First-principles data

DFT-PBE gives the cesium gold indium iodide Cs2AuInI6 (P4/mmm) (remark: doubtful: it includes the strain energy of another functional's geometry) an energy of formation of -0.96 eV per atom.
DFT-PBE gives the tantalum arsenide TaAs2 (I4/mmm) an energy of formation of -0.24 eV per atom.
DFT-r2SCAN gives the ruthenium cobalt silicide RuCo4Si10 (I4/mmm) (remark: doubtful: it includes the strain energy of another functional's geometry) an energy of formation of -0.38 eV per atom.
DFT-PBE predicts that W3Ru3P2 (Pm) (remark: doubtful: it includes the strain energy of another functional's geometry) has an energy of formation of -0.06 eV per atom.
SevenNet-l3i5 (machine-learned potential) gives the cadmium zinc sulfide CdZnS2 (P-6m2) (remark: doubtful: it includes the strain energy of another functional's geometry) an energy of formation of -0.45 eV per atom.
DFT-PBEsol predicts that Ba2LaAsO6 (Fm-3m) has an energy of formation of -2.64 eV per atom.
DFT-PBE predicts that CdZn5S4Se2 (P3m1) has an energy of formation of -0.73 eV per atom.
DFT (LDA) predicts that MgCd4S3Se2 (Cm) (remark: doubtful: it includes the strain energy of another functional's geometry) has an energy of formation of -0.68 eV per atom.
DFT (LDA) predicts that Nb4AsP3 (Cc) (Cc order with 38% unlike pairs) has an energy of formation of -1.02 eV per atom.
PET-OMat-S (machine-learned potential) predicts that TaSi (Cmmm) has an energy of formation of -0.21 eV per atom.
PBEsol+D3(BJ)-ATM predicts that the titanium rhenium sulfide TiReS4 (P-6m2) has an energy of formation of -0.92 eV per atom.
vdW-DF-cx predicts that ScBN2 (C2/m) (remark: doubtful: it includes the strain energy of another functional's geometry) has an energy of formation of -1.47 eV per atom.
DFT (LDA) gives LaSrAlTiO6 (F-43m) an energy of formation of -3.61 eV per atom.
DFT-PBEsol gives a two-dimensional structure of WSSe an energy of formation of -0.47 eV per atom.
RPBE predicts that SnGeSi4 (P3m1) has an energy of formation of 0.10 eV per atom.
vdW-DF-C09 gives the nickel cadmium oxide NiCdO4 (Amm2) an energy of formation of -0.66 eV per atom.
DFT-PBE predicts that Sn5S4Se (Immm) has an energy of formation of -0.40 eV per atom.
rev-vdW-DF2 predicts that Ga3AlB2N6 (Amm2) has an energy of formation of -0.49 eV per atom.
DFT-PBEsol gives the barium hafnium telluride Ba2HfTe4 (I4/mmm) an energy of formation of -1.27 eV per atom.
PET-OMAD-S (machine-learned potential) predicts that YAlN2 (P3m1) has an energy of formation of -1.34 eV per atom.
DFT (LDA) gives the molybdenum tin selenide MoSnSe4 (P2/m) an energy of formation of -0.31 eV per atom.
DFT-PBE gives the yttrium aluminum nitride Y2Al3N5 (R-3m) (remark: doubtful: it includes the strain energy of another functional's geometry) an energy of formation of -1.36 eV per atom.
DFT-PBEsol gives intermetallic InSn (P63/mmc) an energy of formation of 0.07 eV per atom.
RPBE gives the manganese tin carbide Mn3SnC (Pm-3m) (remark: doubtful: it includes the strain energy of another functional's geometry) an energy of formation of 0.04 eV per atom.
PET-OMat-S (machine-learned potential) gives intermetallic TaW (R-3m) an energy of formation of 0.38 eV per atom.
DFT-r2SCAN predicts that the potassium lithium chromium oxide K3LiCr2O8 (P-3m1) (remark: doubtful: it includes the strain energy of another functional's geometry) has an energy of formation of -2.09 eV per atom.
DFT-PBE gives the cesium titanium tungsten bromide Cs2TiWBr6 (P-3m1) an energy of formation of -1.09 eV per atom.
DFT-r2SCAN predicts that the copper indium gallium oxide Cu2InGaO4 (P-3m1) has an energy of formation of -1.36 eV per atom.
DFT-PBE gives the manganese ruthenium germanide Mn3Ru2Ge3 (Cmcm) an energy of formation of 0.00 eV per atom.
DFT (LDA) predicts that Ga4TeSeS2 (Fmm2) (remark: doubtful: it includes the strain energy of another functional's geometry) has an energy of formation of -0.39 eV per atom.
DFT-PBEsol gives Na3AsSe3 (R3c) an energy of formation of -0.77 eV per atom.
DFT-PBEsol gives Ca6CAs2Te (P4/mmm) an energy of formation of -0.29 eV per atom.